Calculated properties

At the PET-MAD-S 1.6+D3(BJ) (machine-learned potential) level, the point defect Br_Te (site 3 of 4) in tungsten molybdenum telluride W₃MoTe₈ [#25] (site fraction 1/16) shows a substitution energy of 0.0 eV.
At the vdW-DF-cx level, the point defect Nb_Ti in zirconium titanium nitride ZrTi₂N₃ [#164] (site fraction 1/8) (remark: doubtful: it includes the strain energy of another functional's geometry) shows a substitution energy of 1.4 eV.
At the DFT (LDA) level, the point defect Cd_Zn in NaTl-type LiZn (site fraction 1/16) shows a substitution energy of 0.0 eV.
At the AM05 level, the point defect Mg_In in scandium indium nitride Sc₂InN₃ [#164] (site fraction 1/8) (remark: doubtful: it includes the strain energy of another functional's geometry) shows a substitution energy of -1.3 eV.